Calculated properties

| Formula | Space group | Functional | Remark | Result |
|---|---|---|---|---|
| NbNi | No. 123 | PBEsol | - | elastic constant C13 160.8 GPa; elastic constant C33 320.1 GPa; elastic constant C44 115.2 GPa; Drude plasma energy (mean over directions) 6.692 eV; Drude plasma energy (in the basal plane) 6.780 eV; Drude plasma energy (along c) 6.513 eV |
| HfTeCl2 | No. 160 | PBEsol | - | elastic constant C13 42.78 GPa; elastic constant C33 102.4 GPa; elastic constant C44 34.15 GPa; Poisson's ratio (Hill average) 0.351; longitudinal speed of sound in a polycrystal 3.953 km/s; transverse speed of sound in a polycrystal 1.896 km/s |
| CdSnS3 | R-3 | LDA | - | elastic constant C13 44.04 GPa; elastic constant C33 93.39 GPa; elastic constant C44 9.57 GPa; Poisson's ratio (Hill average) 0.385 |
| BaNi2Si | No. 166 | HSE06 | - | elastic constant C13 33.31 GPa; elastic constant C33 124.2 GPa; elastic constant C44 11.09 GPa; Poisson's ratio (Hill average) 0.338; longitudinal speed of sound in a polycrystal 4.369 km/s; transverse speed of sound in a polycrystal 2.159 km/s |
| anti-CdI2-type Ti2O | - | r2SCAN | - | elastic constant C13 119.9 GPa; elastic constant C33 376.8 GPa; elastic constant C44 121.7 GPa; Poisson's ratio (Hill average) 0.246; longitudinal speed of sound in a polycrystal 8.395 km/s; transverse speed of sound in a polycrystal 4.870 km/s |
| CuSiPS | No. 160 | r2SCAN | - | elastic constant C13 54.48 GPa; elastic constant C33 173.5 GPa; elastic constant C44 46.08 GPa; Poisson's ratio (Hill average) 0.287; longitudinal speed of sound in a polycrystal 6.835 km/s; transverse speed of sound in a polycrystal 3.733 km/s |
| CoAuSn2 | No. 164 | PBEsol | - | elastic constant C13 81.42 GPa; elastic constant C33 228.8 GPa; elastic constant C44 60.97 GPa; Drude plasma energy (mean over directions) 5.785 eV; Drude plasma energy (in the basal plane) 6.583 eV; Drude plasma energy (along c) 3.704 eV |
| LaHfRh2 | No. 123 | PBEsol | - | elastic constant C13 106.0 GPa; elastic constant C33 207.6 GPa; elastic constant C44 22.47 GPa; Drude plasma energy (mean over directions) 4.623 eV; Drude plasma energy (in the basal plane) 4.604 eV; Drude plasma energy (along c) 4.660 eV |
| Rb2YScS4 | No. 164 | PBEsol | - | elastic constant C13 26.87 GPa; elastic constant C33 92.15 GPa; elastic constant C44 28.89 GPa; Poisson's ratio (Hill average) 0.247; longitudinal speed of sound in a polycrystal 4.940 km/s; transverse speed of sound in a polycrystal 2.864 km/s |
| Ti3Ga2 | R-3m | PBEsol | - | elastic constant C13 69.79 GPa; elastic constant C33 209.2 GPa; elastic constant C44 74.02 GPa; largest spin moment on one atom 0.338 μB; Poisson's ratio (Hill average) 0.325; longitudinal speed of sound in a polycrystal 5.667 km/s |
| WMo2S5Te | No. 156 | GFN1-xTB (tight binding) | doubtful: it relaxed to a cell whose proportions differ from the given one's by over 8% | elastic constant C13 23.13 GPa; elastic constant C33 109.5 GPa; elastic constant C44 17.81 GPa; Poisson's ratio (Hill average) 0.252 |
| PdCu2In | No. 123 | PBEsol | - | elastic constant C13 130.1 GPa; elastic constant C33 168.4 GPa; elastic constant C44 70.70 GPa; Poisson's ratio (Hill average) 0.355; longitudinal speed of sound in a polycrystal 4.565 km/s; transverse speed of sound in a polycrystal 2.163 km/s |
| Al3P2As | No. 119 | PBEsol | - | elastic constant C13 62.02 GPa; elastic constant C33 120.8 GPa; elastic constant C44 56.62 GPa; Poisson's ratio (Hill average) 0.273; Vickers hardness (empirical estimate) 6.609 GPa; longitudinal speed of sound in a polycrystal 7.025 km/s |
| BeZn4S3Te2 | No. 160 | PBEsol | - | elastic constant C13 38.69 GPa; elastic constant C33 131.0 GPa; elastic constant C44 26.20 GPa; Poisson's ratio (Hill average) 0.303; longitudinal speed of sound in a polycrystal 4.665 km/s; transverse speed of sound in a polycrystal 2.482 km/s |
| MgCdZn2 | I-4m2 | PBEsol | - | elastic constant C13 47.66 GPa; elastic constant C33 82.83 GPa; elastic constant C44 7.97 GPa; Drude plasma energy (mean over directions) 9.315 eV; Drude plasma energy (in the basal plane) 9.363 eV; Drude plasma energy (along c) 9.216 eV |
| Al4AsP3 | No. 156 | PBEsol | - | elastic constant C13 43.26 GPa; elastic constant C33 165.2 GPa; elastic constant C44 34.40 GPa; Poisson's ratio (Hill average) 0.281; Vickers hardness (empirical estimate) 6.407 GPa; longitudinal speed of sound in a polycrystal 7.164 km/s |
| MgZn2S2Se | No. 119 | PBEsol | - | elastic constant C13 56.01 GPa; elastic constant C33 88.06 GPa; elastic constant C44 35.67 GPa; Poisson's ratio (Hill average) 0.328; longitudinal speed of sound in a polycrystal 5.133 km/s; transverse speed of sound in a polycrystal 2.598 km/s |
| Cs2AuF | No. 166 | PBEsol | - | elastic constant C13 13.81 GPa; elastic constant C33 29.09 GPa; elastic constant C44 11.35 GPa; Poisson's ratio (Hill average) 0.329; longitudinal speed of sound in a polycrystal 2.039 km/s; transverse speed of sound in a polycrystal 1.029 km/s |
| Ba2GaO3Cl | No. 129 | PBEsol | - | elastic constant C13 40.94 GPa; elastic constant C33 80.99 GPa; elastic constant C44 33.42 GPa; Poisson's ratio (Hill average) 0.273; longitudinal speed of sound in a polycrystal 4.499 km/s; transverse speed of sound in a polycrystal 2.512 km/s |
| V2CAl | No. 166 | PBEsol | - | elastic constant C13 96.70 GPa; elastic constant C33 328.5 GPa; elastic constant C44 35.62 GPa; Drude plasma energy (mean over directions) 3.788 eV; Drude plasma energy (in the basal plane) 3.787 eV; Drude plasma energy (along c) 3.790 eV |
| La2AsTe | No. 123 | PBEsol | - | elastic constant C13 15.70 GPa; elastic constant C33 173.8 GPa; elastic constant C44 19.69 GPa; Poisson's ratio (Hill average) 0.276; longitudinal speed of sound in a polycrystal 4.200 km/s; transverse speed of sound in a polycrystal 2.336 km/s |
| CsKZn2P2 | No. 164 | PBEsol | - | elastic constant C13 10.48 GPa; elastic constant C33 56.58 GPa; elastic constant C44 17.24 GPa; Poisson's ratio (Hill average) 0.218; longitudinal speed of sound in a polycrystal 4.397 km/s; transverse speed of sound in a polycrystal 2.639 km/s |
| RbK4AgSb2 | No. 166 | PBEsol | - | elastic constant C13 5.10 GPa; elastic constant C33 38.79 GPa; elastic constant C44 2.26 GPa; Poisson's ratio (Hill average) 0.332 |
| CaCuTeF | No. 129 | PBEsol+SOC | - | elastic constant C13 48.47 GPa; elastic constant C33 79.45 GPa; elastic constant C44 8.00 GPa; Poisson's ratio (Hill average) 0.382; longitudinal speed of sound in a polycrystal 3.888 km/s; transverse speed of sound in a polycrystal 1.701 km/s |